AlNiTi2 (#139) was studied in GGA-PBEsol, where its softest optical mode frequency at q = 0 (negative if unstable) equals 119.7 1/cm.

Within HSE, the (101) surface plane of Au2CaSr2 (#127) (11.8 Å film) is found to have an electron work function of 2.73 eV.